First-principles data

| crystal | space group | system | method | remark | result |
|---|---|---|---|---|---|
| beta-Si$_3$N$_4$ | P6$_3$/m, hexagonal | silicon on the nitrogen site ($\mathrm{Si_{N}}$), on the N site with 3 Si neighbours at a mean 1.73 Å, net spin 1 μB at charge 0 and 0 μB at charge -1, in a metastable form at charge -1 | DD-r2SCAN | one charge is never the lowest (negative U); such values missed their lab check | vertical emission energy if radiative (electron capture at charge 0) 1.35 eV; vertical photoionization energy (electron release from charge -1) 2.83 eV; vertical emission energy if radiative (hole capture at charge -1) 4.12 eV; vertical photoionization energy (hole release from charge 0) 5.60 eV |
| monoclinic HfO2 | P21/c | Sr on Hf's site next to interstitial H, net spin 1 μB at charge -2 and 0 μB at charge -3 | hybrid DFT (HSE06) | one charge is never the lowest (negative U); the pair isn't bound at some charges; the host also self-traps holes; such energies were too low in their lab check | vertical emission energy if radiative (hole capture at charge -3) 1.20 eV; vertical photoionization energy (hole release from charge -2) 5.09 eV |
| α-quartz SiO$_2$ | - | platinum-on-silicon substitution ($\mathrm{Pt_{Si}}$), net spin 1 μB at charge -1 and 0 μB at charge -2, in a metastable form at charge -2 | DFT (r2SCAN) | such energies were too low in their lab check | vertical emission energy if radiative (electron capture at charge -1) 0.83 eV; vertical photoionization energy (electron release from charge -2) 2.91 eV; vertical emission energy if radiative (hole capture at charge -2) 3.69 eV; vertical photoionization energy (hole release from charge -1) 5.77 eV |
| Si | - | lattice vacancy complexed with a lattice vacancy ($\mathrm{V_{Si}}$–$\mathrm{V_{Si}}$), net spin 1 μB at charge +1 and 0 μB at charge 0 | DD-r2SCAN | may be a broken-symmetry spin state; such values missed their lab check | vertical emission energy if radiative (electron capture at charge +1) 0.92 eV; vertical photoionization energy (electron release from charge 0) 1.06 eV; vertical emission energy if radiative (hole capture at charge 0) 0.09 eV; vertical photoionization energy (hole release from charge +1) 0.23 eV |
| 4H-SiC | P6$_3$mc, hexagonal | tungsten interstitial ($\mathrm{W_{i}}$), net spin 1 μB at charge +3 and 0 μB at charge +2 | hybrid DFT (HSE06) | such energies were too low in their lab check | vertical emission energy if radiative (electron capture at charge +3) 2.13 eV; vertical photoionization energy (electron release from charge +2) 2.92 eV; vertical emission energy if radiative (hole capture at charge +2) 0.22 eV; vertical photoionization energy (hole release from charge +3) 1.01 eV |
| GaN | - | gallium vacancy ($\mathrm{V_{Ga}}$), net spin 2 μB at charge -1 and 1 μB at charge -2 | DFT (r2SCAN) | such energies were too low in their lab check | vertical emission energy if radiative (electron capture at charge -1) 0.66 eV; vertical photoionization energy (electron release from charge -2) 1.33 eV; vertical emission energy if radiative (hole capture at charge -2) 1.04 eV; vertical photoionization energy (hole release from charge -1) 1.70 eV |
| monoclinic ZrO$_2$ | P2$_1$/c, monoclinic | aluminum-on-zirconium substitution ($\mathrm{Al_{Zr}}$), net spin 2 μB at charge +1 and 1 μB at charge 0 | HISS | the same atoms are lower as another defect; such values missed their lab check | vertical emission energy if radiative (electron capture at charge +1) 3.69 eV |
| zincblende SiGe | - | mercury-on-silicon substitution ($\mathrm{Hg_{Si}}$), an ordered alloy, net spin 2 μB at charge 0 and 1 μB at charge -1 | DFT (r2SCAN) | the spin is unsure; such energies were too low in their lab check | vertical emission energy if radiative (electron capture at charge 0) 0.47 eV; vertical photoionization energy (electron release from charge -1) 0.56 eV; vertical emission energy if radiative (hole capture at charge -1) 0.22 eV; vertical photoionization energy (hole release from charge 0) 0.31 eV |
| monoclinic Ga$_2$O$_3$ | - | arsenic-on-oxygen substitution ($\mathrm{As_{O}}$), on the O site with 3 Ga neighbours at a mean 1.91 Å, net spin 0 μB at charge +1 and 1 μB at charge 0, in a metastable form at charge +1 | DFT (r2SCAN) | a lower electronic state was found; one charge is never the lowest (negative U); the host also self-traps holes; such energies were too low in their lab check | vertical emission energy if radiative (hole capture at charge 0) 0.47 eV |
| ZnGaInO$_4$ | P2/m, monoclinic | zinc on the gallium site ($\mathrm{Zn_{Ga}}$), with its cations ordered, net spin 2 μB at charge +1 and 1 μB at charge 0, in a metastable form at charge +1 | HISS | such values missed their lab check | vertical emission energy if radiative (electron capture at charge +1) 2.20 eV; vertical photoionization energy (hole release from charge +1) 1.85 eV |
| A-type La$_2$O$_3$ | - | zinc-on-lanthanum substitution ($\mathrm{Zn_{La}}$), net spin 3 μB at charge +2 and 2 μB at charge +1 | DFT (r2SCAN) | the same atoms are lower as another defect; the spin is unsure; one charge would lose its carrier to a band; such energies were too low in their lab check | vertical emission energy if radiative (electron capture at charge +2) 3.60 eV |